MoI* on O-precovered Mo(110), 6.2 O nm⁻², slab area 1.12 × 10⁻¹⁴ cm² per cell / optB88-vdW//rev-vdW-DF2 (remark: the same calculation in rev-vdW-DF2 missed its lab check on clean surfaces) / formation energy with Mo(s), HI(g) and H2(g) as reference states: -0.26 eV
gas-phase reaction V(OMe)4 + NH3 → V(NH2)(OMe)3 + MeOH / r2SCAN-D4//PBE0-D3(BJ) (remark: not checked against measurements) / ΔrH(298 K): 54.1 kJ mol⁻¹